DFT results

(001)-oriented Si with an otherwise Cl-saturated 2×1 surface reconstruction, reaction Si3H8(g) → Si2H5* + SiH3* (dissociative adsorption) at the two atoms of one dimer (bare Si and bare Si), 2.36 nm² cell / r2SCAN+rVV10 (remark: its k-points omit Γ, so the gap may be too wide) / E_HOMO − E_vac of the slab before the reaction step -6.06 eV / energy of the slab's lowest unoccupied state relative to the vacuum level before reaction -4.90 eV
α-cristobalite SiO2(101) with 4.9 single silanols per nm², reaction O-H* + AlHMe2 → O-AlMe2* + H2 (first ligand exchange), 1.63 nm² cell / r2SCAN+rVV10 / E_HOMO − E_vac of the slab before the reaction step -8.31 eV / energy of the slab's lowest unoccupied state relative to the vacuum level before reaction -1.59 eV / change in the supercell dipole moment along the outward surface normal from the pre-reaction surface to the TS 0.10 e Å
β-Si3N4(10-10) surface without terminating groups, etch step HF(g) → F (on 1 Si) + H (on 1 N), with the surface's N-Si parted (HF splitting its H-F bond, starting over Si and N), 1.32 nm² cell / r2SCAN+rVV10 / E_HOMO − E_vac of the slab before reaction -5.13 eV / slab LUMO energy vs. vacuum before the reaction step -3.27 eV / Δμz per cell (TS − initial surface, z pointing out of the surface) 0.17 e Å
Ge(110), with one H on each top Ge atom, etch step (*Ge)(*GeH)2GeH + MeOH(g) → (*Ge)(*GeH)2Ge(OCH3) + H2(g) (MeOH replacing H), 1.36 nm² cell / r2SCAN+rVV10 (remark: its k-points omit Γ, so the gap may be too wide) / E_HOMO − E_vac of the slab before reaction -4.97 eV / slab LUMO energy vs. vacuum before the reaction step -2.84 eV / highest occupied eigenvalue of the reacted slab, referenced to the vacuum level, with no gas-phase products present -4.85 eV
initially bare monoclinic HfO2(-111), after replacing 5.3 O per nm² by 2 Br each, 1.31 nm² cell / HSE06//r2SCAN+rVV10 (remark: a rebuilt layer, which a real surface needn't reach) / VBM position of the slab on the absolute vacuum scale -7.80 eV / conduction band edge position of the slab vs. vacuum -3.88 eV
AlN(0001) face with θ_OH = 3/4 and θ_H2O = 1/4 on the topmost Al sites, etch step *Al + *OH + HF(g) + NH3(g) → *Al-F + H2O(g) + NH3(g) (HF turning OH into H2O, with NH3 as the proton's relay), 1.00 nm² cell / r2SCAN+rVV10 (remark: one edge is a state of the slab's back; other bonds change too; the polar slab has an unscreened field; the surface is metastable, as it has a lower form) / highest occupied eigenvalue of the reacted slab, referenced to the vacuum level, with no gas-phase products present -6.78 eV / vacuum-aligned lowest unoccupied level of the product slab, free of gaseous products -3.52 eV
Cl-covered GaAs(110) at a coverage of 17.7 Cl atoms/nm², starting from the clean surface, 1.35 nm² cell / HSE06//r2SCAN+rVV10 (remark: a rebuilt layer, which a real surface needn't reach; r2SCAN+rVV10 missed its lab check on level shifts) / VBM position of the slab on the absolute vacuum scale -6.74 eV / conduction band edge position of the slab vs. vacuum -5.35 eV
hydrogen-terminated Si(001)-2×1 surface, reaction SiH3CH3(g) + H* → SiH2CH3* + H2(g) (exchange with a surface group; the two bonds swap partners) at a surface Ge atom next to Si, 2.36 nm² cell / r2SCAN+rVV10 (remark: its k-points omit Γ, so the gap may be too wide) / E_HOMO − E_vac of the slab before the reaction step -5.38 eV / energy of the slab's lowest unoccupied state relative to the vacuum level before reaction -3.40 eV / E_HOMO (slab, vs. vacuum, after reaction, any gas product removed) -5.27 eV